Calculated properties

With r2SCAN+rVV10 with HSE06 band edges, we obtain for antisite Nd on the Na sublattice in sodium neodymium scandium telluride (Na3NdSc2Te6) (C2/m, No. 12) (2a site (0, 0, 0), most favorable growth conditions for the defect) (remark: further charges may be stable) a defect formation energy with EF halfway between the VBM and CBM of -0.54 eV. With r2SCAN with HSE06 band edges, we obtain for K incorporated on the Ba sublattice in ordered Ba0.25Sr0.75F2 (Pm-3m, No. 221) (at the chemical potential limit most favorable to the defect) (remark: further charges may be stable) a defect formation energy with EF halfway between the VBM and CBM of -1.59 eV. With r2SCAN with HSE06 band edges, we obtain for Se incorporated on the Sb sublattice in PtSiSb (Pbca, No. 61) (at the chemical potential limit most favorable to the defect) a defect formation energy with EF halfway between the VBM and CBM of 0.75 eV. With r2SCAN with HSE06 band edges, we obtain for N incorporated on the O sublattice in clinopyroxene CaZnGe2O6 (C2/c, No. 15) (at (0.14, 0.03, 0.02), Wyckoff 8f, defect E_form minimized over allowed chemical potentials) a defect formation energy with EF halfway between the VBM and CBM of 2.39 eV. Calculations on Mg incorporated on the Al sublattice in Sr6YAl(BO3)6 (R-3, No. 148) (at the chemical potential limit most favorable to the defect) with r2SCAN with HSE06 band edges (remark: further charges may be stable) yield a defect formation energy with EF halfway between the VBM and CBM of -1.16 eV. Calculations on antisite Al on the Ga sublattice in ordered Ga0.5Al0.5P (P-4m2, No. 115) (at the chemical potential limit most favorable to the defect) with r2SCAN with HSE06 band edges yield a defect formation energy with EF halfway between the VBM and CBM of -0.02 eV. With r2SCAN with HSE06 band edges, we obtain for Sr vacancy in Sr2Sc2(B2O5)(BO3)2 (P-1) (in the growth that favours it most) (remark: further charges may be stable) a defect formation energy with EF halfway between the VBM and CBM of 0.42 eV. Calculations on C incorporated on the O sublattice in tetragonal arsenic anhydride (Wyckoff position 8b (0.02, 0.76, 0.67), chemical potentials fixed by the host's decomposition products) with r2SCAN with HSE06 band edges (remark: further charges may be stable) yield a defect formation energy with EF halfway between the VBM and CBM of 4.67 eV. Calculations on Tb on Hg's site in HgCd2O3 (R-3m) (in equilibrium with the phases into which the crystal would decompose) with r2SCAN with HSE06 band edges (remark: further charges may be stable) yield a defect formation energy with EF halfway between the VBM and CBM of 3.64 eV. With r2SCAN+rVV10 with HSE06 band edges, we obtain for antisite Zn on the Te sublattice in sphalerite zinc telluride (at the chemical potential limit most favorable to the defect) a defect formation energy with EF halfway between the VBM and CBM of 2.67 eV. Calculations on a vacant Mg site in magnesium mercury cadmium sulfide (MgHgCd2S4) (I-42m, No. 121) (at the chemical potential limit most favorable to the defect) with r2SCAN+rVV10 with HSE06 band edges (remark: further charges may be stable) yield a defect formation energy with EF halfway between the VBM and CBM of 1.90 eV. Calculations on O on Te's site in wurtzite MgTe (P63mc) (in the growth that favours it most) with r2SCAN+rVV10 with HSE06 band edges yield a defect formation energy with EF halfway between the VBM and CBM of 2.12 eV. Calculations on C incorporated on the O sublattice in polar orthorhombic zirconium(IV) oxide (4a site (0.13, 0.43, 0.36), most favorable growth conditions for the defect) with r2SCAN with HSE06 band edges (remark: further charges may be stable) yield a defect formation energy with EF halfway between the VBM and CBM of 3.94 eV. With r2SCAN+rVV10 with HSE06 band edges, we obtain for a vacant H site in stannous hydrogen phosphate (SnHPO4) (P2_1/c, No. 14) (in equilibrium with the competing phases the host would decompose into) (remark: further charges may be stable) a defect formation energy with EF halfway between the VBM and CBM of 0.32 eV. Calculations on Dy on Mg's site in Mg4Nb2O9 (P-3c1) (site 4d at 1/3 2/3 0.31, in the growth that favours it most) with r2SCAN with HSE06 band edges (remark: further charges may be stable) yield a defect formation energy with EF halfway between the VBM and CBM of 0.06 eV. With r2SCAN with HSE06 band edges, we obtain for a vacant vanadium site in lanthanum vanadium oxide (LaV3O9) (P2_1/m, No. 11) (lattice site 2e (0.74, 0.25, 0.35), growth environment where the defect forms most readily) a defect formation energy with EF halfway between the VBM and CBM of 4.84 eV.